crystal; symmetry; system; theory; remark; net spin moment of the cell [μB]; largest spin moment on one atom [μB]
Bi3SbSTe5; Cm; neutral Bi_Te (site 2 of 5), 30 atoms/cell; r²SCAN+D3(BJ); doubtful: the moment doesn't fit the electron count, so bands are partly filled on this k-mesh; 0.775; 0.158
andalusite (Al2SiO5); -; Ni_Al (6-fold site), 1 of 8 replaced; TPSS; -; 1; 0.818